When intermetallic Co2Fe3Sn3 [Pmmm] is calculated with DFT-r2SCAN, the net magnetic moment μ is 1.1 Bohr magnetons per atom. When Mg4 S1 Sb2 [I4/mmm] is calculated with PET-MAD-S 1.6 (machine-learned potential), the frequency of the lowest Γ-point optical mode (negative values denote imaginary frequencies) is -133.8 cm-1. We ran DFT-r2SCAN on ZrTlAl2 [P4/mmm] and found that its average volume per atom is 19 Å3/atom. When the sodium scandium ruthenium oxide Na2ScRuO6 [Fm-3m] is calculated with MACE-MPA-0 (machine-learned potential), the bulk modulus K is 124 GPa. When intermetallic Mn2Sn [P-62m] (keeping the Mn2Ge lattice) is calculated with SCAN+rVV10, the electronic DOS in a window of about ±0.2 eV centered on the Fermi energy is 0.380 states/eV per atom, the degree of spin polarisation around E_F is -32.02 % and the highest spin moment of any atom is 3.085 μ_B. When intermetallic Fe8Cd [I4/mmm] is calculated with PET-OMat-S (machine-learned potential), the average volume per atom is 13 Å3/atom. When ordered MgSn0.5Ge0.5P2 [I-4] is calculated with DFT-r2SCAN, the average volume per atom is 23 Å3/atom. We ran DFT (LDA) on In1 S3 Si1 [P-31m] (+1% [1-100] uniaxial strain) and found that its calculated band-gap energy is 1.2 eV. We ran rSCAN on Ba1 I1 O6 Tl1 [P312] and found that its calculated minimum direct band gap is 2.256 eV. When Ba1 Ge1 Na2 S1 Se3 [P1] is calculated with DFT-PBEsol (remark: doubtful: it relaxed to a cell whose proportions differ from the given one's by over 8%), the hole effective mass (harmonic mean over directions) is 0.955 m_e. When the zirconium mercury antimonide ZrHg2Sb [I-4m2] is calculated with HSEsol, the electronic DOS in a window of about ±0.2 eV centered on the Fermi energy is 0.378 states/eV per atom and the ⟨v_F⟩ is 5.829 10⁵ m/s. We ran optB86b-vdW on Ir7RhNi2 [P3m1] (+3% uniaxial strain along [0001]) (remark: doubtful: the average over energy may be far from the value at the Fermi level itself, and can even change the other way) and found that its electronic DOS in a window of about ±0.2 eV centered on the Fermi energy is 1.496 states/eV per atom. We ran r2SCAN+D3(BJ) on C3H20N4S10 [Fmm2] and found that its conduction-band effective mass is 1.01 m_e. We ran PBEsol+D3(BJ) on Ag2 Cd1 Se3 Si1 Te1 [Cm] (at a pressure of 0.5 GPa) and found that its calculated band-gap energy is 0.2 eV. We ran DFT-HSE06 on the scandium aluminum gallium phosphide ScAl6GaP8 [P3m1] and found that its calculated band-gap energy is 1.9 eV. We ran DFT-HSE06 on the hafnium titanium nitride HfTi2N [Cmmm] and found that its electronic DOS in a window of about ±0.2 eV centered on the Fermi energy is 0.280 states/eV per atom and its ⟨v_F⟩ is 5.438 10⁵ m/s. We ran HSE06+D3 on C6H4F8N2O6 [P-1] (+1.6% biaxial strain in the (100) plane) and found that its unit-cell parameter a is 5.005 Å, its unit-cell edge length b is 6.428 Å, its cell length c is 9.162 Å, its density is 2.036 g/cc, its mean nearest-neighbour distance is 1.260 Å and its min. O–1NN distance is 1.199 Å. When Mg2 O4 S1 [P2/c] is calculated with MACE-MPA-0+D3(BJ) (machine-learned potential), the frequency of the lowest Γ-point optical mode (negative values denote imaginary frequencies) is 97.59 cm-1. When Na2Mn3Cl8 [R-3m] (spins parallel) is calculated with DFT-HSE06, the calculated band-gap energy is 4.8 eV. When the scandium silver silicide ScAgSi [P-62m] is calculated with MACE-MPA-0 (machine-learned potential) (remark: without LO-TO splitting), the highest-frequency Γ mode without LO–TO splitting is 299 cm-1. When Pb1 Se2 Sn4 Te6 Zn3 [Pm] is calculated with PET-OMAD-S (machine-learned potential) (remark: without LO-TO splitting), the highest-frequency Γ mode without LO–TO splitting is 219 cm-1. When C2H6Cd [P2_1/c] (sheared by +4.5% between the [010] and [100] axes) is calculated with sX-LDA, the calculated band-gap energy is 4.0 eV. We ran BEEF-vdW on the silver gallium bismuth selenide Ag3Ga2BiSe6 [C2/m] and found that its formation enthalpy is -0.3 eV/atom. We ran MACE-MPA-0 (machine-learned potential) on LaGaH6 [R-3m] and found that its average volume per atom is 10 Å3/atom.